Computed values

* GaBPAs [R3m], +2.4% biaxial strain in the (0001) plane: PET-MAD-S 1.6 (machine-learned potential) lowest zone-centre optic mode frequency (negative when imaginary) 104.7 cm⁻¹
* Sr2AuZn3 [Imm2]: r2SCAN meta-GGA unit-cell edge length a 4.529 Å, b 8.513 Å, cell length c 7.786 Å, ρ_calc 6.288 g cm⁻³, average nearest-neighbour interatomic distance 2.833 Å
* FeLuNO [P4/mmm, no. 123], ↑↓↑↓ spin order: DFT (PBEsol) density of electronic states g(E) within roughly 0.4 eV on either side of the Fermi level 0.681 states/eV per atom, highest spin magnetic moment among all atomic sites 3.158 Bohr magnetons, ΔE vs. the FM-start solution 93.97 meV per Fe atom
* K3MnCl5 [I4/mcm], spins ferromagnetic: MGGAC highest spin magnetic moment among all atomic sites 4.489 Bohr magnetons
* HfPbRb2Se4 [P-1, no. 2], P-1 ordered phase: HSE06 hybrid DFT (remark: doubtful: it includes the strain energy of another functional's geometry) energy relative to the P2/m ordering -25.66 meV per atom
* CoMn3Ni5Pt [Pm, no. 6]: DFT (PBEsol) computed band gap 0.0 eV
* Al4CuMn3 [Pmmm, no. 47], +2.4% (001) biaxial strain, out-of-plane dimension fixed: DFT (PBEsol) average nearest-neighbour interatomic distance 2.544 Å, shortest Cu–neighbor distance in the first coordination shell 2.560 Å, longest center-to-vertex distance in the Cu coordination polyhedron 3.002 Å
* O3SnZn [Amm2, no. 38]: SevenNet-0 (machine-learned potential) lowest zone-centre optic mode frequency (negative when imaginary) 35.89 cm⁻¹
* wurtzite GaSb: AM05 volume per atom 29 Å³ per atom
* Au2O3S [P21/c, no. 14]: r2SCAN meta-GGA mh* (harmonic average over directions) 1.179 m0
* FeNi9Cu2 [P4/mmm]: r2SCAN meta-GGA volume per atom 11 Å³ per atom
* MnNi2Pt2Ru [P2/m, no. 10]: PET-OMat-S (machine-learned potential) elastic Debye temperature θD 330.9 K
* MoP2 [C2/m, no. 12]: vdW-DF-cx density of electronic states g(E) within roughly 0.2 eV on either side of the Fermi level 0.235 states/eV per atom
* BeCd4S5 [I-4m2, no. 119]: DFT (PBEsol) compression modulus 67 GPa
* Ag6Au2Bi [Immm, no. 71], shear strain of +1.5% between the [100] and [001] directions: r2SCAN+SOC (remark: doubtful) density of electronic states g(E) within roughly 0.2 eV on either side of the Fermi level 0.252 states/eV per atom
* P3SbSn2Zn2 [C2, no. 5]: DFT (PBEsol) formation enthalpy -0.1 eV atom⁻¹